With r²SCAN-L, we obtain for Be$_3$B$_2$C (space group Pnma) (element: B) a mean shielding of ¹¹B of 158.5 ppm and a spread of ¹¹B's shielding between its sites of 65.3 ppm.